Calculated properties

Crystal & Space group & Case & Functional & Remark & Conduction-band effective mass [m₀] \\
\hline
monoclinic C4O2Se4 & #14 & -0.75% biaxial strain in the (010) plane & EV93 & - & 2.98 \\
monoclinic SnSi4O9 & #5 & at 4.5 GPa & DFT-r2SCAN & doubtful & 1.40 \\
zinc-blende Si0.5Ge0.5 & - & +2% uniaxial strain along [001] & rSCAN & - & 0.27 \\
tetragonal TiCa2O4 & #139 & - & DFT-PBEsol & doubtful & 0.57 \\
trigonal ZnCdMg2S4 & #156 & - & DFT (LDA) & - & 0.19 \\
monoclinic ZrTeS4 & #10 & - & r2SCAN+D3(BJ) & doubtful & 0.51 \\
ilmenite lithium niobate & - & +1.5% uniaxial strain along [1-100] & DFT-HSE06 & doubtful & 2.18 \\
monoclinic SnCs4O4 & #12 & - & N12 & - & 0.43 \\
Na4Cu2I5Cl & C2/m & - & DFT-PBEsol & - & 0.24 \\
GaAl3SbPAs2 & Imm2 & Imm2 order with 100% unlike pairs & DFT-PBEsol & - & 0.12 \\
orthorhombic GaAl4NP4 & #44 & -2% uniaxial strain along [001] & DFT-PBEsol & - & 0.19 \\
orthorhombic Zn2PbO3 & #71 & at 5 GPa & TASK & - & 0.83 \\
Y2Pt2O5 & P42/m & - & LDA+U & - & 1.27 \\
monoclinic In3Sc2YN6 & #8 & - & DFT-PBEsol & - & 0.15 \\
tetragonal ordered Al0.6Ga0.4N & #119 & - & optPBE-vdW & - & 0.26 \\
tetragonal bismuth oxide bromide & #129 & -4.5% biaxial strain in the (001) plane, other dimensions held & r2SCAN+D3(BJ) & - & 0.37 \\
β-CuCNS & R3m & +1.6% uniaxial strain along [11-20] & M11-L & - & 0.55 \\
monoclinic C2H4N2Te2 & #14 & on the lattice of C2H4N2Se2 & rVV10 & - & 0.89 \\
CsHBr2 & I4/mcm & - & DFT-PBEsol & - & 0.35 \\
orthorhombic TiAg2Rb2Se4 & #21 & - & DFT-PBEsol & - & 0.79 \\
BeZn4S3Se2 & R3m & - & HLE17 & - & 0.23 \\
triclinic C4H6N4O3Se2 & #2 & at 1 GPa & rVV10 & - & 2.25 \\
rhombohedral CsIBr6 & #148 & - & DFT-r2SCAN & doubtful & 0.93 \\
CSe2 & P42/mnm & at 0.5 GPa & PBEsol+D3(BJ) & - & 0.61 \\